Simulation summary

With rev-vdW-DF2//r2SCAN+rVV10, we obtain for bis(cyclopentadienyl)dihydridomolybdenum adsorbed on a full inhibitor layer of bis(dimethylamino)dimethylsilane (bound by SiMe2(NMe2)2 → SiC4H12N* + C2H6N*; 1.3 per nm²) on bare W(110) (1.48 nm² cell) (remark: not checked against measurements) an adsorption energy for molecular (undissociated) adsorption, negative if favourable of -0.60 eV.
With r2SCAN+rVV10, we obtain for a freestanding HfO2 membrane with (001) faces and 6 cation layers, derived from the monoclinic P21/c polymorph (relaxed in-plane lattice parameters, as-cut surface areas, clean surfaces) (remark: not checked against measurements; the k-mesh can miss a band edge) an energy from the valence band maximum to the vacuum level (average of both surfaces) of 7.91 eV, an electron affinity χ (two-surface average) of 3.31 eV and a calculated band gap (counting any surface states) of 4.60 eV.
With HSE06 on r2SCAN geometries, we obtain for an In atom (bonded to 5 O at 2.05 to 2.32 Å) in amorphous In-Ga-Zn oxide (In:Ga:Zn = 1:3:2) (defect-free, quenched sample 5) (remark: such values missed their lab check, which had only other elements; a learned potential made the glass) a C_Q (e²qQ/h) of ¹¹⁵In of 266 MHz.
With r2SCAN on r2SCAN+rVV10 geometries, we obtain for the reaction Si-N + NH3 → Si-NH2 + H-N of one molecule with one Si-N bond in amorphous SiCN:H with a hydrogen content of 21 at.% (simulation cell Si46N32C26H28) (Si–N scission at a site chosen as representative, 1.73 Å bond, target Si bound to 1 H, 2 N and 1 C, leaving-group N shared by 3 Si with its other bonds at 123° and 126° to the cleaved one) (remark: barely checked against measurements; the glass is a bond-switching model; this glass's gap and easiest reactions may be those of defects; probably about 0.2 eV too low, to judge by coupled cluster on molecules; the attacked bond doesn't fully break) a transition-state energy relative to the gas-phase molecule and pristine glass of 3.04 eV.
Calculations on CH2C(C)CCHCHC(C)CCHO on Ru(0001) with rev-vdW-DF2 yield a d_min(C–Ru), adsorbate C to surface Ru of 1.94 angstrom, a d_min(O–Ru), adsorbate O to surface Ru of 2.10 angstrom, a longest C–C bond in the adsorbed species of 1.50 angstrom and an intra-adsorbate C–O bond length of 1.28 angstrom.
Calculations on an isolated pair of neutral K and Tc atoms (lowest electronic state found, head-on collision, by centre-of-mass energy) with scalar-relativistic MP2 (remark: not checked against measurements) yield a distance of closest approach r_0 at E = 3 eV of 1.915 angstrom, a distance of closest approach r_0 at E = 10 eV of 1.585 angstrom, a distance of closest approach r_0 at E = 30 eV of 1.326 angstrom, a distance of closest approach r_0 at E = 100 eV of 1.038 angstrom, a distance of closest approach r_0 at E = 300 eV of 0.806 angstrom and a distance of closest approach r_0 at E = 1000 eV of 0.568 angstrom.
Calculations on Si(OEt)4 adsorbed on fluorinated wurtzite ZnO(10-10), with 11.9 F per nm² (coverage 0.50 × 10¹⁴ cm⁻², molecular state) with r2SCAN+rVV10 (remark: the surface is metastable, as it has a lower form; a bond of the surface opens) yield a sum of the net atomic Bader charges over the adsorbate of 0.19 e and a vacuum level shift ΔE_vac due to adsorption of -0.84 eV.
Calculations on an O atom (bonded to 3 In and 1 Zn; 3.03 Å from the defect) at an O vacancy (charge 0; the missing O was bonded to 2 Ga and 1 Zn; nearest metals Ga at 1.4 Å, Ga at 1.7 Å, Zn at 2.0 Å, Zn at 3.0 Å and In at 3.2 Å) in In-Ga-Zn oxide (amorphous, 2:1:2 metal atomic ratio) with HSE06 on r2SCAN geometries (remark: such values missed their lab check; a learned potential made the glass) yield a ¹⁷O QCC (C_Q) of 3.60 MHz.
Calculations on an O dopant on a N site in β-Si3N4 (N site in a shell of 3 Si, mean radius 1.73 Å, charge states 0 and -1 with net moments of 1 μB and 0 μB respectively) with HSE (remark: one charge is never the lowest (negative U)) yield a configuration coordinate displacement ΔQ for the 0/-1 transition of 1.99 amu^½ Å and a max. atomic displacement, 0/-1 of 0.34 angstrom.
With ωB97M-V//ωB97X-D3(BJ), we obtain for the gas-phase dissociation MgH(NH2)⁺ → MgH⁺ + NH2 (remark: not checked against measurements) a 0 K dissociation energy of 1.96 eV.
Calculations on I adlayer on the Si-terminated NbSi2(10-12) surface (slab cell with a surface area of 1.53 nm²) with RPBE//rev-vdW-DF2 (remark: not checked against measurements) yield an adsorbate formation energy averaged over the layer, 0.7 nm⁻², with the chemical potential set by I2(g) of -1.26 eV, an adsorbate formation energy averaged over the layer, 2.6 nm⁻², with the chemical potential set by I2(g) of -1.23 eV, an adsorbate formation energy averaged over the layer, 3.9 nm⁻², with the chemical potential set by I2(g) of -1.16 eV and an adsorbate formation energy averaged over the layer, 5.2 nm⁻², with the chemical potential set by I2(g) of -1.13 eV.
Calculations on the gas-phase ion-pair formation e⁻ + InMe(SiMe3) → In(SiMe3)⁺ + CH3⁻ + e⁻ with PBE0-D3(BJ)//ωB97X-D3(BJ) (remark: not checked against measurements) yield a minimum energy thermochemically required for the reaction at 0 K of 7.72 eV.
With r2SCAN+rVV10, we obtain for (La, Al) co-substituted perovskite SrTiO3 (1 La on Sr sites and 1 Al on Ti sites per 4 formula units) (lowest arrangement found, (111) film at +2% biaxial strain, space group P1, pseudocubic axes a ≤ b ≤ c) (remark: not checked against measurements; functionals disagree on how polar it is; for one orientation of the dopants; omits the quantum motion that keeps real SrTiO3 non-polar; includes local shifts around the defects) a mean polar off-centring of titanium along the a axis of 0.018 angstrom, a mean polar displacement Δ_Ti along b of 0.044 angstrom and an average polar displacement of Ti along c of 0.005 angstrom.
With PBEsol on rescaled r2SCAN geometries (VASP), we obtain for one Sb atom replacing one Si atom at the (0001)-plane stacking fault SF(4,1) in SiC [P63mc, hexagonal] (4H polytype, Zhdanov notation read towards the Si face, charge state +1) (remark: not checked against measurements; uncertain by about 0.005 eV from the potential step across the fault) a segregation energy (on the site nearest the fault plane, negative if bound, from the bulk's hexagonal site, from the side of the polar fault on which the guest's energy is lower) of 0.116 eV and a segregation energy (on the lowest site near the fault, negative if bound, from the bulk's hexagonal site, from the side of the polar fault on which the guest's energy is lower) of 0.021 eV.
Calculations on oxygen vacancy (V_O) in amorphous indium gallium zinc oxide with In:Ga:Zn = 5:1:6 (Δμ = 0 relative to ½O2, E_F = CBM, sample 6 with 162 atoms) with DD-PBE0 (remark: a learned potential made the glass; not checked against measurements) yield a formation energy of the most stable site plus percolation barrier for migration, charge +2 of 3.67 eV.
With r2SCAN ΔSCF on r2SCAN+rVV10 geometries, we obtain for a surface C atom (bonded to 3 H, and to C of the adsorbate; 1.8 Å below the adsorbate-free surface's top heavy atom) beside reacted acetone (turned into C4H9O (with CH3 from the slab, on Si)) on α-cristobalite SiO2(101) with OSiMe3 and OH coverages of 2.4 and 2.4 nm⁻² (at a coverage of 0.61/nm²) (remark: its lab check passed, but had no case like this; one of several forms of this termination; other products may be lower) a C 1s core-electron binding energy (CEBE) from the adsorbate-free substrate's vacuum level on a scale anchored to one measured line of 288.96 eV.
With rev-vdW-DF2, we obtain for CH3C adsorbed on Si-terminated tetragonal WSi2(112) a Bader net charge Q_ads of -1.61 e, an adsorption-induced work function change at a coverage of one adsorbate per 1.24 nm² of -0.20 eV and a top harmonic vibrational frequency of the adsorbed species of 2975 cm-1.
Calculations on the H-transfer step from adsorbed HN(CH3)2 to the Co(0001) surface, HN(CH3)2* → CH3NHCH2* + H* with harmonic transition-state theory on RPBE//rev-vdW-DF2 yield a log₁₀ of the forward rate constant k_f (s⁻¹) at 200 °C of 2.5, a log₁₀ of the forward rate constant k_f (s⁻¹) at 300 °C of 4.2, a log₁₀ of the forward rate constant k_f (s⁻¹) at 400 °C of 5.5, a log10 of the reverse reaction rate per site in s⁻¹ at unit coverages and 300 °C of 5.9 and a log₁₀ of the surface reaction probability per collision from the gas phase at 300 °C of -11.5.
Calculations on the reaction SiC* → C* + Si* on Si-terminated PtSi(011) (axes b < a < c) with rev-vdW-DF2 yield a C–Si distance in the transition state, breaking bond of 2.70 angstrom, an abs(ν_imag) at the TS, rigid slab of 172 cm-1, a net Bader charge of the adsorbate at the transition state of -1.07 e and a ZPE difference between transition state and initial state of -0.05 eV.
Calculations on perovskite SrHfO3 with 2 N for O and 1 O vacancy in 8 formula units (lowest arrangement found, stress-free, space group P1, pseudocubic axes a ≤ b ≤ c, single domain at 0 K and fixed strain) with DFT-LDA (remark: not checked against measurements) yield an effective k value along b over ±1 MV/cm of 28.6, an induced dipole moment per unit volume along b at 1 MV/cm (dielectrically stiffer sense) of 2.44 μC/cm², a charged energy density for a b-axis field of 1 MV/cm with the dielectrically stiffer polarity of 1.22 J/cm³, a b-axis polarisation at 1 MV/cm relative to zero field (softer sense) of 2.45 μC/cm² and a charged energy density for a b-axis field of 1 MV/cm with the dielectrically softer polarity of 1.22 J/cm³.
With ωB97M-V/C-PCM//B3LYP-D4, we obtain for Si–Cl bond cleavage in SiCl2(OH)-Cl by HF2⁻ in aqueous solution (associative attack at 1 molar etchant, with 3 more water molecules included explicitly) (remark: this method missed its lab check) a free energy of the pre-reaction complex with respect to the isolated reactants at 25 °C of 21.1 kJ/mol, a ΔG at 25 °C from the separated reactants to the first transition state (Si–F bond formation with hydrogen transfer) of 27.7 kJ/mol, a free energy ΔG of the reaction intermediate referenced to infinitely separated reactants (adduct, 25 °C) of -31.6 kJ/mol, a G_rel(TS2) at 25 °C (Si–Cl bond rupture, isolated reactants = 0) of -24.6 kJ/mol and a Gibbs free energy of the product complex relative to the separated reactants at 25 °C of -83.0 kJ/mol.
Calculations on a 2-atom Rh cluster on bare C54-TiSi2(001) (lowest form found, including any reaction with the surface) with RPBE (remark: the same calculation in r2SCAN+rVV10 missed its lab check; it reacts with the surface, and a lower structure may well be missing; the thin slab distorts; the surface is metastable, as it has a lower form) yield an E_f/atom, referenced to the bulk metal of -0.77 eV and a binding energy per atom relative to free atoms (positive = bound) of 5.76 eV.
With ωB97M-V//PBE0-D3(BJ), we obtain for the gas-phase reaction Nb(NtBu)(NEtMe)3 → Nb(NtBu)(NEtMe)2 + NEtMe (remark: not checked against measurements) a bond dissociation enthalpy at 298 K of 347.4 kJ/mol, a Gibbs free energy change of the reaction at 298 K and 1 bar of 285 kJ/mol, a Gibbs free energy change of the reaction at 500 K and 1 bar of 241 kJ/mol and a Gibbs free energy change of the reaction at 700 K and 1 bar of 197 kJ/mol.
Calculations on the HCl adsorption complex on OH-covered amorphous Al2O3, with 7.2 OH groups/nm² (coverage 0.90 × 10¹⁴ cm⁻², molecular state) with rev-vdW-DF2//r2SCAN+rVV10 (remark: not checked against measurements; one small patch, and a learned potential made the glass; the surface is metastable, as it has a lower form; at best metastable, as a reacted form is lower in r2SCAN+rVV10) yield an adsorbate binding energy E_b (more negative = stronger binding) of -0.48 eV.